Simulation summary

the actinium sulfide AcS2 (space group P-1) (start: r²SCAN) was studied in G0W0@r2SCAN, where its minimum direct G0W0 band gap (r2SCAN starting point) equals 2.64 eV and its smallest vertical gap minus band gap by single-shot GW on r2SCAN orbitals equals 0.87 eV.